r²SCAN run on RbCd(CO3)F (P-6c2) finished: electronic contribution to the dielectric constant from r2SCAN = 2.56